First-principles data

With r²SCAN, we obtain for monoclinic Sn2La4Si (C2/m, monoclinic) a states at the Fermi level of 0.48 per eV per atom.

Calculations on orthorhombic SnAgLaSe3 (Cmcm, orthorhombic) with r²SCAN+rVV10 yield a field gradient Vzz (Sn) of -4.18 ×10²¹ V/m² and a field gradient's asymmetry (Sn) of 0.79.

Calculations on trigonal CoAcIO6 (P312, trigonal) with r²SCAN yield a net magnetic moment of 0.0 μB/atom.

Calculations on tetragonal Bi2Sc2Ba2S (I4/mmm, tetragonal) with r²SCAN+rVV10 yield a sizes of spin moments (with spin-orbit coupling, Sc) of 0.27 μB and a net spin moment (with spin-orbit coupling) of 1.42 μB per formula unit.

With r²SCAN+rVV10, we obtain for C9H21Bi (Pc) an electron mass (at 12° from a) of 0.61 m_e and an electron mass (at 12° from the normal to the ab plane) of 2.9 m_e.

With r²SCAN+rVV10 shifted to the HSE06 gap, we obtain for triclinic C10H10N2O (P-1, triclinic) a refractive index at 589 nm (at 27° from b) of 1.55, a refractive index at 589 nm (at 29° from a) of 1.89 and a refractive index at 589 nm (at 31° from c) of 2.28.

With r²SCAN, we obtain for CaZr2Zn6 (P6/mmm) a quadrupole coupling size (Zn) of 18.2 MHz and a highest NQR line (Zn) of 5.21 MHz.

Calculations on monoclinic Np2LiK3Te6 (C2/m, monoclinic) with r²SCAN+rVV10 shifted to the HSE06 gap yield a refractive index at long wavelengths of 2.55, an electronic permittivity of 6.50, a refractive index at 589 nm of 3.02, a birefringence at long wavelengths of 0.261, a birefringence at 589 nm of 0.567 and an onset of direct absorption at 1 per μm of 1.71 eV.

Calculations on monoclinic TiPb2F8 (C2/m, monoclinic) with r²SCAN yield a field gradient Vzz (Pb) of 15.8 ×10²¹ V/m², a field gradient's asymmetry (Pb) of 0.89, a field gradient Vzz (Ti) of -4.26 ×10²¹ V/m², a field gradient's asymmetry (Ti) of 0.04, a quadrupole coupling size (Ti) of 25.5 MHz and a highest NQR line (Ti) of 5.45 MHz.

Calculations on rhombohedral CeCsPo2 (R-3m, rhombohedral) with r²SCAN+rVV10 yield an electrons per atom (filled shells, Po 6p) of 4.7 and a band centre from the valence band top (filled shells, Po 6p) of -1.75 eV.

Calculations on orthorhombic AgCa2Si3 (Fmmm, orthorhombic) with r²SCAN yield an interband ε2 (0.5 eV) of 10, an interband ε2 (0.75 eV) of 14, an interband ε2 (1 eV) of 20, an interband ε2 (1.25 eV) of 12, an interband ε2 (1.5 eV) of 9.1 and an interband ε2 (2 eV) of 13.

Calculations on monoclinic CuSeO3 (C2/m, monoclinic) with r²SCAN+U+rVV10 yield a calculated least direct gap of 1.65 eV.